{"formula": "half-Heusler YNiSb (100) on top of trigonal ZrSe₂ (0001)", "xc": "r²SCAN+rVV10", "work of separation W_sep [J/m^2]": 1.07, "d_min (film–substrate) [angstrom]": 2.29, "potential step due to the interface dipole [eV]": -1.51}
{"formula": "interface between ZrOs₂ and c-BN (001)", "xc": "DFT (r2SCAN)", "interface energy E_int [J/m^2]": 3.33}
{"formula": "cubic MgPd (111) on top of orthorhombic Sr₃P₄ (010)", "xc": "r²SCAN+rVV10", "remark": "this method failed a lab check: work of separation", "work of separation W_sep [J/m^2]": 1.46}
{"formula": "ZrO₂/crystalline MoZrN₂ interface, with 2 O/nm² at the interface", "xc": "DFT (r2SCAN)", "remark": "a learned potential made the glass; this method failed its lab check", "effective workfunction Φ_eff [eV]": 4.046}
{"formula": "cubic Ir (111) on top of orthorhombic Sr₂PdO₃ (001)", "xc": "r²SCAN+rVV10", "remark": "this method failed a lab check: work of separation", "work of separation W_sep [J/m^2]": 0.98}
{"formula": "Ga₀.₈₁₂₅Al₀.₁₈₇₅N/In₀.₁₂₅Al₀.₄₃₇₅Ga₀.₄₃₇₅N heterostructure, strained to GaN (0001)", "xc": "HSE06+SOC", "conduction band offset Ec(second layer) − Ec(first layer) [eV]": -0.082, "theoretical band gap Eg of the first layer [eV]": 3.572, "theoretical band gap Eg of the second layer [eV]": 3.548}
{"formula": "orthorhombic PtSi (011) on top of TiO₂ (101) [I4₁/amd]", "xc": "r²SCAN+rVV10", "d_min (film–substrate) [angstrom]": 1.65, "potential step due to the interface dipole [eV]": 0.01}
{"formula": "Fm-3m TbTe(100) on Fm-3m AgCl(100)", "xc": "r²SCAN+rVV10", "d_min (film–substrate) [angstrom]": 2.63, "potential step due to the interface dipole [eV]": -1.30}
{"formula": "SiO₂/IrNb interface", "xc": "r²SCAN with HSE06 band edges", "remark": "a learned potential made the glass; doubtful", "p-type barrier height [eV]": 5.243}
{"formula": "Ta-ended ε-Fe2N-type Ta₂N (101̄1) with a Sb (0001) overlayer", "xc": "r²SCAN+rVV10", "work of separation W_sep [J/m^2]": 2.93, "interfacial work of adhesion (bounded above by 2γ of the metal) [J/m^2]": 0.60, "wetting angle θ [deg]": 0, "interface spacing [angstrom]": 1.01}
{"formula": "Zr₀.₄Sn₀.₆O₂ on top of 4H-SiC", "xc": "r²SCAN with hybrid band edges", "remark": "a learned potential made the glass; this method failed a lab check: barrier for electrons", "conduction-edge offset (insulator relative to the semiconductor) [eV]": -0.854}
{"formula": "cubic CaSe (100) covered by cubic LaPd₃ (100)", "xc": "r²SCAN+rVV10 with HSE06 band edges", "remark": "this method failed a lab check: a barrier's change between two metals on one substrate", "n-type barrier height [eV]": 1.46, "p-type barrier height [eV]": 1.39}
{"formula": "film of cubic InP (110) on tetragonal BaSrTi₂O₆ (110) [perovskite (100)]", "xc": "r²SCAN+rVV10 with HSE06 band edges", "valence band offset Ev(film) − Ev(substrate) [eV]": 1.94, "conduction band offset Ec(film) − Ec(substrate) [eV]": 0.02}
{"formula": "interface between NiSi₂ and Si (111), with Te segregated at the interface", "xc": "r²SCAN with HSE06 band edges", "remark": "this method failed its lab check", "n-type barrier height [eV]": 0.18, "p-type barrier height [eV]": 0.94}
{"formula": "AgMg(110) on HfO2(101) (tetragonal zirconia structure)", "xc": "r²SCAN+rVV10", "remark": "this method failed a lab check: a work of adhesion's change between two substrates", "work of separation W_sep [J/m^2]": 0.96, "interfacial work of adhesion (bounded above by 2γ of the metal) [J/m^2]": 0.96, "wetting angle θ [deg]": 97}
{"formula": "interface between TiCu and diamond (111)", "xc": "r²SCAN with HSE06 band edges", "remark": "this method failed its lab check", "n-type barrier height [eV]": 3.89, "p-type barrier height [eV]": 1.41}
{"formula": "film of cubic PbS (110) on trigonal SiO₂ (011̄1)", "xc": "r²SCAN+rVV10 with HSE06 band edges", "valence band offset Ev(film) − Ev(substrate) [eV]": 3.98}
{"formula": "B2 PrHg (111) on top of hexagonal MoTe₂ (0001)", "xc": "r²SCAN+rVV10", "d_min (film–substrate) [angstrom]": 3.12, "potential step due to the interface dipole [eV]": -1.57}
{"formula": "film of cubic MgAl₂O₄ (111) on orthorhombic SrCO₃ (001)", "xc": "r²SCAN+rVV10 with HSE06 band edges", "valence band offset Ev(film) − Ev(substrate) [eV]": 0.84, "conduction band offset Ec(film) − Ec(substrate) [eV]": 1.71}
{"formula": "P-3m1 AgScSe2(10-12) on P42/mnm ZnF2(100)", "xc": "r²SCAN+rVV10", "work of separation W_sep [J/m^2]": 0.60, "d_min (film–substrate) [angstrom]": 1.94, "potential step due to the interface dipole [eV]": -0.64}
{"formula": "C in place of P at the interface of Au(001) on InP(001)", "case": "1.43×10¹⁴ per cm²", "xc": "DFT (r2SCAN)", "remark": "a lone dopant may differ; an idealized interface; this method failed its lab check on Si and Ge", "dopant energy on the P sublattice deep inside InP, relative to the primary interface site [eV]": 0.61, "energy at the P site in the sixth atomic layer of InP relative to the main interface site [eV]": 0.40, "energy on the P site in the fourth atomic layer of InP relative to the main interface site [eV]": 0.17, "energy change on moving the impurity from the main interface site to the P site in the second atomic layer of InP [eV]": 0.00}
{"formula": "Se in place of As at the interface of Pd(001) on GaAs(001)", "case": "0.78×10¹⁴ per cm²", "xc": "DFT (r2SCAN)", "remark": "an idealized interface; this method failed its lab check on Si and Ge", "electron barrier change due to interface doping, ΦBn(doped) − ΦBn(clean) [eV]": -0.08}
{"formula": "film of hexagonal CdS (101̄0) on cubic AlSb (110)", "xc": "r²SCAN+rVV10 with HSE06 band edges", "valence band offset Ev(film) − Ev(substrate) [eV]": -1.32, "conduction band offset Ec(film) − Ec(substrate) [eV]": -0.69}
{"formula": "P42/nmc ZrO2(001) on P-1 HfZrO4(001) [baddeleyite (001)]", "xc": "r²SCAN+rVV10", "work of separation W_sep [J/m^2]": 3.51, "d_min (film–substrate) [angstrom]": 2.13, "potential step due to the interface dipole [eV]": -0.11}